Simulation summary

Q: What does RPBE-D3//r2SCAN+rVV10 give for XeF2 on a Ge(100)-(2×1) slab whose dimer atoms each carry one Cl (coverage 0.78 per nm², reacted: split into Xe (unbound) and 2 × F (on Ge), 2 Xe-F bonds opened) (remark: not checked against measurements; other products may be lower)?
A: The energy of reactive adsorption from the gas phase, negative for exothermic adsorption is -4.49 eV.

Task: estimate the RPBE-D3//r2SCAN+rVV10 result for adsorbed GeCl4 on amorphous HfO2 at an OH coverage of 6.7 groups per nm² (coverage 0.84 per nm², reacted: split into GeCl3 (on O) and Cl (on Hf), 1 Ge-Cl bond opened) (remark: not checked against measurements; one small patch, and a learned potential made the glass; other products may be lower).
Answer: energy of reactive adsorption from the gas phase, negative for exothermic adsorption -1.24 eV

Q: What does HSE06-D3//r2SCAN+rVV10 give for V(NMe2)4 adsorbed on α-cristobalite SiO2(101) with 4.9 single silanols per nm² (coverage 0.61 per nm², reacted: VC8H26N4 (with H2 from the surface, on O)) (remark: the same calculation in r2SCAN+rVV10 missed its lab check; other products may be lower)?
A: The energy of reactive adsorption from the gas phase, negative for exothermic adsorption is -2.03 eV.

Task: estimate the r2SCAN+rVV10 result for BCl3 on a Si(100)-(2×1) slab whose dimer atoms each carry one F (coverage 0.85 per nm², reacted: split into BFCl2 (with F from the surface, unbound) and Cl (on Si), 1 B-Cl bond opened) (remark: not checked against measurements; other products may be lower).
Answer: energy of reactive adsorption from the gas phase, negative for exothermic adsorption -0.74 eV

Q: What does RPBE-D3//r2SCAN+rVV10 give for Cl2 adsorbed on hydroxylated m-ZrO2(-111), 4.5 bridging OH nm⁻² (coverage 0.75 per nm², reacted: split into Cl (on Zr) and OHCl (with OH from the surface, on Zr), 1 Cl-Cl bond opened) (remark: not checked against measurements; other products may be lower)?
A: The energy of reactive adsorption from the gas phase, negative for exothermic adsorption is -0.77 eV.

Q: What does rev-vdW-DF2 give for ClF3/H(1 ML, fcc)/Ru(0001) (coverage 0.99 per nm², reacted: split into F2Cl (on Ru) and F (on Ru), 1 Cl-F bond opened) (remark: not checked against measurements; other products may be lower)?
A: The energy of reactive adsorption from the gas phase, negative for exothermic adsorption is -2.65 eV.

Task: estimate the RPBE-D3//r2SCAN+rVV10 result for Zr(NEtMe)4 adsorbed on amorphous Al2O3 with 7.2 OH per nm² (coverage 0.45 per nm², reacted: ZrC12H33N4 (with H from the surface, on O)) (remark: not checked against measurements; one small patch, and a learned potential made the glass; the surface is metastable, as it has a lower form; other products may be lower).
Answer: energy of reactive adsorption from the gas phase, negative for exothermic adsorption -2.50 eV

Task: estimate the RPBE-D3//r2SCAN+rVV10 result for adsorption system of SiH2I2 on hydroxylated TiO2(001) (anatase), 4.7 terminal OH nm^-2 (coverage 0.78 per nm², reacted: split into SiH2I (on O) and I (on Ti), 1 I-Si bond opened) (remark: not checked against measurements; the real surface's reconstruction is left out; other products may be lower).
Answer: energy of reactive adsorption from the gas phase, negative for exothermic adsorption -0.97 eV

Q: What does rev-vdW-DF2//r2SCAN+rVV10 give for AlMe2(OiPr) adsorbed on Si0.5Ge0.5(100), with OH on each dimer's Si and H on its Ge, on alternate sides of the row (coverage 0.82 per nm², reacted: AlC5H14O2 (with OH from the surface, on Si)) (remark: not checked against measurements; one random arrangement of the alloy; counts from the monomer, though the vapour can be largely dimers; other products may be lower)?
A: The energy of reactive adsorption from the gas phase, negative for exothermic adsorption is -1.37 eV.

Task: estimate the rev-vdW-DF2//r2SCAN+rVV10 result for SiHMe3 adsorbed on fluorinated β-Ga2O3(010), with 2.9 terminal F and 8.7 bridging F per nm² (coverage 0.73 per nm², reacted: split into SiC3H9 (on F) and H (on Ga), 1 Si-H bond opened) (remark: not checked against measurements; the surface is metastable, as it has a lower form; other products may be lower).
Answer: energy of reactive adsorption from the gas phase, negative for exothermic adsorption -1.81 eV

Q: What does rev-vdW-DF2 give for trimethylindium on clean Co(0001) (coverage 1.19 per nm², reacted: split into InCH3 (on Co) and 2 × CH3 (on Co), 2 In-C bonds opened) (remark: the same calculation in r2SCAN+rVV10 missed its lab check)?
A: The energy of reactive adsorption from the gas phase, negative for exothermic adsorption is -2.92 eV.

Task: estimate the rev-vdW-DF2 result for SiCl2 adsorbed on the clean W(110) surface (coverage 0.88 per nm², reacted: split into SiCl (on W) and Cl (on W), 1 Si-Cl bond opened) (remark: the same calculation in r2SCAN+rVV10 missed its lab check; other products may be lower).
Answer: energy of reactive adsorption from the gas phase, negative for exothermic adsorption -4.26 eV

Task: estimate the r2SCAN+rVV10 result for BuSH adsorbed on bare NiSi(010), in the setting Pnma, whose b is the shortest axis (coverage 0.89 per nm², reacted: split into C4H9S (on Si) and H (on Si), 1 S-H bond opened) (remark: not checked against measurements; the thin slab distorts; the surface is metastable, as it has a lower form; other products may be lower).
Answer: energy of reactive adsorption from the gas phase, negative for exothermic adsorption -2.46 eV

Task: estimate the r2SCAN+rVV10 result for MeSH adsorbed on bare θ-TaN(0001), ending in Ta (coverage 1.12 per nm², reacted: split into CH3S (on Ta) and H (on Ta), 1 S-H bond opened) (remark: this method missed its lab check; the surface is metastable, as it has a lower form; other products may be lower).
Answer: energy of reactive adsorption from the gas phase, negative for exothermic adsorption -4.74 eV

Q: What does r2SCAN+rVV10 give for SF6 adsorbed on the clean Mo(110) surface (coverage 0.89 per nm², reacted: split into S (on Mo) and 6 × F (on Mo), 6 S-F bonds opened) (remark: this method missed its lab check; other products may be lower)?
A: The energy of reactive adsorption from the gas phase, negative for exothermic adsorption is -16.23 eV.

Task: estimate the r2SCAN+rVV10 result for InMe3 adsorbed on hydroxylated bixbyite In2O3(111), with 3.4 bridging OH per nm² (coverage 0.56 per nm², reacted: split into InC2H6 (on O) and CH3 (on O), 1 In-C bond opened) (remark: not checked against measurements; electrons probably enter the slab's conduction band, so it's sensitive to the cell and method; other products may be lower).
Answer: energy of reactive adsorption from the gas phase, negative for exothermic adsorption -1.67 eV

Task: estimate the vdW-DF2 result for SF6 adsorbed on TiN(111), with a full layer of O in the places of the next N, and H on one O in three (coverage 1.08 per nm², reacted: split into SF4 (unbound) and 2 × F (on Ti), 2 S-F bonds opened) (remark: not checked against measurements; an idealized termination; other products may be lower).
Answer: energy of reactive adsorption from the gas phase, negative for exothermic adsorption -5.91 eV

Task: estimate the r2SCAN+rVV10 result for SiH2(NMe2)2 adsorbed on Ir(111), with a quarter layer of O in fcc hollows (2×2) (coverage 0.98 per nm², reacted: split into SiC4H12N2 (on Ir and O), H (on O) and H (on Ir), 2 Si-H bonds opened) (remark: not checked against measurements; other products may be lower).
Answer: energy of reactive adsorption from the gas phase, negative for exothermic adsorption -4.82 eV

Task: estimate the r2SCAN+rVV10 result for Ta(NMe2)5 adsorbed on bare Rh(111) (coverage 1.01 per nm², reacted: split into TaC8H24N4 (on Rh) and C2H6N (on Rh), 1 Ta-N bond opened) (remark: this method missed its lab check; other products may be lower).
Answer: energy of reactive adsorption from the gas phase, negative for exothermic adsorption -3.09 eV

Task: estimate the RPBE result for HF on clean IrO2(110) (coverage 0.83 per nm², reacted: split into F (on Ir) and H (on O), 1 F-H bond opened) (remark: the same calculation in r2SCAN+rVV10 missed its lab check; the thin slab distorts).
Answer: energy of reactive adsorption from the gas phase, negative for exothermic adsorption -1.65 eV

Q: What does RPBE-D3//r2SCAN+rVV10 give for EtOH adsorbed on hydroxylated bixbyite Y2O3(111), with 3.1 bridging OH per nm² (coverage 0.52 per nm², reacted: split into C2H5O (on Y) and H (on O), 1 O-H bond opened) (remark: not checked against measurements; other products may be lower)?
A: The energy of reactive adsorption from the gas phase, negative for exothermic adsorption is -1.28 eV.

Q: What does HSE06-D3//r2SCAN+rVV10 give for clean amorphous InGaZnO4 with adsorbed H2O (coverage 0.86 per nm², reacted: split into OH (on Ga and In) and H (on O), 1 O-H bond opened) (remark: not checked against measurements; one small patch, and a learned potential made the glass; other products may be lower)?
A: The energy of reactive adsorption from the gas phase, negative for exothermic adsorption is -1.26 eV.

Task: estimate the r2SCAN+rVV10 result for GeH4 on clean RuAl(110) (coverage 1.00 per nm², reacted: split into GeH2 (on Ru) and 2 × H (on Ru), 2 Ge-H bonds opened) (remark: this method missed its lab check).
Answer: energy of reactive adsorption from the gas phase, negative for exothermic adsorption -3.28 eV